hydroxylated α-cristobalite SiO2(101) (single silanols, 4.9 OH/nm²), reaction O-AlMe(OiPr)* + H2 → O-AlH(OiPr)* + CH4 (co-reactant's ligand exchange; following O-H* + AlMe2(OiPr) → O-AlMe(OiPr)* + CH4; the grafted Al is bonded to one O and one OH of the surface), slab area 1.63 nm² per cell by RPBE//r2SCAN+rVV10 (remark: not checked against measurements) => E_ads before reaction (negative = bound) 0.05 eV, reaction energy after byproduct desorption, relative to the separated reactants -0.31 eV, reaction energy from isolated reactants to adsorbed products (before desorption) -0.20 eV, energy required to desorb the gaseous product -0.11 eV
clean InAs(001)(2×4)-β2, reaction In(CH3)3(g) → In(CH3)2* + CH3* (dissociative adsorption; In(CH3)2 goes to the As atom and CH3 to the In atom) at a threefold atom at the trench's edge and the dimer atom that it bears (bare In and bare As), periodic surface cell, 2.96 nm² by r2SCAN+rVV10 (remark: not checked against measurements) => reactant adsorption energy (negative if bound) -0.80 eV, ΔE_rxn from the separated reactants to the product -1.32 eV
bare tetragonal SrTiO3(001), TiO2-ended, etch step CCl4(g) → CCl3 (on 2 Ti) + Cl (on 1 Ti), where the CCl3 is held only through its Cl, with no bond from its C to the surface (CCl4 breaking its C-Cl bond), 1.21 nm² cell by RPBE//r2SCAN+rVV10 (remark: not checked against measurements) => reactant adsorption energy before reaction (negative means binding) 0.33 eV, ΔE from the separated reactants to the product 1.11 eV, ΔE of the same dissociation (separated reactants → most stable product found, not necessarily bonded as written) -1.37 eV
clean amorphous HfO2 surface, etch step *HfBr3 + HBr(g) → *HfBr3-Br + H (on 1 O), where Br is shared with Hf and Hf (HBr splitting its H-Br bond; once the site has reacted with 3 HBr), 1.19 nm^2 surface supercell by RPBE//r2SCAN+rVV10 (remark: not checked against measurements; one patch of a glass that a learned potential made) => reactant adsorption energy before reaction (negative means binding) 0.12 eV
Ge(001)-(2×1):Cl, reaction Si2H6(g) + Cl* → SiH3* + SiH3Cl(g) (exchange with a surface group; the two bonds swap partners) at a surface Ge atom, periodic surface cell, 2.56 nm² by ωB97M-V//r2SCAN+rVV10 (remark: not checked against measurements) => reactant adsorption energy (negative if bound) -0.27 eV, net reaction energy including product desorption, from separated reactants to separated products -0.88 eV, reaction energy from separated reactants to adsorbed products, before desorption -1.15 eV, ΔE_des of the gaseous product 0.28 eV
clean GaN(10-10), reaction NH3(g) → NH2* + H* (dissociative adsorption; NH2 goes to the Ga atom and H to the N atom) at two top atoms that face each other across a trough (bare Ga and bare N), 1.32 nm² cell by ωB97M-V//r2SCAN+rVV10 (remark: not checked against measurements) => reactant adsorption energy (negative if bound) -1.62 eV, ΔE_rxn from the separated reactants to the product -1.71 eV
W(110), with half a layer of O in threefold hollows (2×1), reaction TiCl4 → TiCl3* + Cl* (dissociative adsorption), 1.13 nm² cell by rev-vdW-DF2//r2SCAN+rVV10 (remark: not checked against measurements) => reactant adsorption energy (negative if bound) -1.32 eV, ΔE_rxn from the separated reactants to the product -2.14 eV
LiF(100) facet, ligand transfer F* + HfCl4 → Cl* + HfFCl3, which hands Cl to a top Li atom (originally bonded to 5 F), 1.18 nm^2 surface supercell by rev-vdW-DF2//r2SCAN+rVV10 (remark: not checked against measurements) => reactant adsorption energy before reaction (negative means binding) -0.76 eV, reaction energy ΔE = E(separated products) − E(separated reactants) 0.16 eV
Si0.5Ge0.5(100) (2×1) reconstruction with one Cl on each atom of the dimers, etch step H(g) → H (on its neighbour Si), with the surface's Si-Si parted (the first reaction of H• near the Si-Si back bond of (*GeCl)(*Si)2SiCl), near the site: one Si atom starts bonded to Si at 2.36, Si at 2.36, Si at 2.39, Ge at 2.41 Å, 1.22 nm² cell by RPBE//r2SCAN+rVV10 (remark: not checked against measurements; one random arrangement of the alloy) => reactant adsorption energy before reaction (negative means binding) 0.08 eV, ΔE from the separated reactants to the product -0.81 eV
α-phase Al2O3(0001) surface after hydroxylation, with an areal density of bridging OH of 15.3 nm⁻², reaction CoCp(CO)2 → Co(C5H5)(CO)* + CO (neutral ligand's displacement), periodic surface cell, 1.37 nm² by RPBE//r2SCAN+rVV10 (remark: not checked against measurements) => reactant adsorption energy (negative if bound) 0.24 eV, net reaction energy including product desorption, from separated reactants to separated products 2.09 eV, reaction energy from separated reactants to adsorbed products, before desorption 2.19 eV, ΔE_des of the gaseous product -0.11 eV
diamond (110) (H-terminated apart from the reacting site), reaction H(g) + F* → HF(g) (abstraction by a radical) at a surface C atom, H bonded to a neighbouring C, A = 1.07 nm² per cell by r2SCAN+rVV10 (remark: not checked against measurements) => reactant adsorption energy (negative if bound) -0.08 eV, net reaction energy including product desorption, from separated reactants to separated products -1.20 eV, reaction energy from separated reactants to adsorbed products, before desorption -1.25 eV, ΔE_des of the gaseous product 0.06 eV
amorphous Si3N4 with 4.3 NH2 and 4.3 NH per nm², reaction NH2* + H2O2 → OOH* + NH3 (surface group's replacement), slab area 1.16 nm² per cell by HSE06-D3(BJ)//r2SCAN+rVV10 (remark: not checked against measurements; one patch of a glass that a learned potential made) => E_ads before reaction (negative = bound) -0.99 eV, reaction energy ΔE at the best site sampled, with reactants and products at infinite separation -0.63 eV
Si(110) surface with each topmost Si atom bonded to one F atom, etch step (*Si)(*SiF)2SiF + HCl(g) → (*Si)(*SiF)SiClF + *SiHF (HCl breaking the Si-Si chain bond), supercell cross-section 1.25 nm² by RPBE//r2SCAN+rVV10 (remark: not checked against measurements) => E_ads of the reactant (negative if bound) 0.14 eV, reaction energy ΔEr (product relative to isolated reactants) 0.97 eV
otherwise clean (10-10)-oriented InN surface, reaction H2(g) + C2H5* → H* + C2H6(g) (exchange with a surface group; the molecule's H atom bonds to the surface group's C atom, and the rest of the molecule stays on the surface) at a surface In atom, H bonded to a neighbouring N, A = 1.61 nm² per cell by r2SCAN+rVV10 (remark: not checked against measurements) => reactant adsorption energy (negative if bound) -0.15 eV, net reaction energy including product desorption, from separated reactants to separated products 0.19 eV, reaction energy from separated reactants to adsorbed products, before desorption -0.23 eV, ΔE_des of the gaseous product 0.41 eV
clean (110) surface of GaSb, reaction AsH3(g) → AsH2* + H* (dissociative adsorption; AsH2 goes to the Ga atom and H to the Sb atom) at two bonded surface atoms (bare Ga and bare Sb), periodic surface cell, 1.58 nm² by r2SCAN+rVV10 (remark: not checked against measurements) => reactant adsorption energy (negative if bound) -0.63 eV, ΔE_rxn from the separated reactants to the product -0.23 eV
H-covered 3C-SiC(001) 2×1 surface, reaction NH2(g) + H* → NH3(g) (abstraction by a radical) at a surface Si atom, periodic surface cell, 1.52 nm² by HSE06-D3(BJ)//r2SCAN+rVV10 (remark: not checked against measurements; an electron probably moves on adsorption; its electronic state is in doubt; other bonds change too; the surface has already gained unpaired spins) => reactant adsorption energy (negative if bound) -1.96 eV